| Formula | Symmetry | Case | Theory | Surface energy per unit area [J m⁻²] |
|---|---|---|---|---|
| Li₂Ga | Cmcm | (010) surface, 14.0 Å thick film | PET-OMAD-S (machine-learned potential) | 1.2 |